Task: estimate the optPBE-vdW result for intermetallic MgRh4Ga3 (space group R-3m, rhombohedral) (external pressure of 8 GPa).
Answer: density of states within about 0.2 eV of the Fermi level 0.178 states/eV per atom

Q: What does r2SCAN meta-GGA give for tungsten cobalt nickel silicide (W2Co3NiSi6) (space group R3m, rhombohedral)?
A: The density of states within about 0.4 eV of the Fermi level is 0.453 states/eV per atom.

Q: What does PET-OMat-S (machine-learned potential) give for H4MnNBr3 (space group P63) (remark: not the ground state)?
A: The lowest optical phonon at the zone centre (negative if imaginary) is 49.23 cm⁻¹.

Task: estimate the LDA (VWN) result for intermetallic Cu9ZnGa2 (space group P4/mmm, tetragonal).
Answer: density of states within about 0.4 eV of the Fermi level 0.273 states/eV per atom